Calculated properties

hybrid DFT (HSE06) run on In3Ir2RhTi2Zr (Amm2, No. 38) finished: energy relative to the composition-weighted average of Zr3Ir2RhIn3 and Ti3Ir2RhIn3 in their P-62m forms = 13.73 meV per atom